r2SCAN+rVV10 and r2SCAN gives As4Sn3 [P-43m] (remark: signs depend on the cell's orientation) a piezoelectric matrix element e14 (stress-charge form) of 0.29 C m⁻².

r2SCAN + spin-orbit coupling gives CB electrons in ThNI (thorium nitride iodide) [P4/nmm] a thermoelectric power (TEP) at 900 K with doping of 1e+18 per cubic centimetre of -630 uV/K, a thermoelectric power (TEP) at 900 K with doping of 1e+19 per cubic centimetre of -432 uV/K, a thermoelectric power (TEP) at 900 K with doping of 1e+20 per cubic centimetre of -238 uV/K and a thermoelectric power (TEP) at 900 K with doping of 1e+21 per cubic centimetre of -96 uV/K.

r2SCAN+rVV10 predicts that CrNbSSe4 [P2_1/m] (remark: without LO-TO splitting) has a highest-frequency Γ mode without LO–TO splitting of 366 cm^-1.

r2SCAN + spin-orbit coupling predicts that hole carriers in AgInTe3Zn [Cm] (remark: The undoped crystal's own electrons and holes change the coefficient by 10 μV/K or more up to 10¹⁸ per cm³ at 600 K and up to 10¹⁹ at 900 K, and the second set's often at heavier doping and lower temperature too. Those values hang on the gap, and on giving electrons and holes the same relaxation time. r2SCAN usually makes a gap too narrow. HSE06 gives these bands a gap of 0.87 eV) has a peak thermoelectric power factor per relaxation time at room temperature for a thermopower magnitude of 100 μV/K or more of 6.8 ×10¹⁰ W/(m K² s).

r2SCAN+rVV10 predicts that MnRuSe2 [P-4m2] (600 K) has a median phonon MFP for thermal transport of 26 nm, a median speed of heat-carrying phonons of 2.1 km s⁻¹ and a median heat-carrier lifetime of 11 ps.

r2SCAN gives YbF3 [Pnma] (at 300 K) an ω at 50% κph accumulation (100 nm grains) of 65 cm^-1 and an ω at 90% κph accumulation (100 nm grains) of 197 cm^-1.

HSE06 + spin-orbit coupling predicts that hole carriers in Li2NbO6Ta [P4mm] has a thermoelectric power (TEP) at room temperature with doping of 1e+18 per cubic centimetre of 720 uV/K, a thermoelectric power (TEP) at room temperature with doping of 1e+19 per cubic centimetre of 522 uV/K, a thermoelectric power (TEP) at room temperature with doping of 1e+20 per cubic centimetre of 323 uV/K and a thermoelectric power (TEP) at room temperature with doping of 1e+21 per cubic centimetre of 129 uV/K.

r2SCAN+rVV10 and r2SCAN predicts that δ-zinc chloride has a dominant Raman mode frequency of 230 cm^-1, a percent of the area under the Raman spectrum due to the strongest band of 48, a scattering efficiency of the strongest Raman line of 140 ×10⁻⁹ per cm per sr, a Raman scattering efficiency dS/dΩ summed over all modes of 300 ×10⁻⁹ per cm per sr and a ⟨ε∞⟩ of 2.98.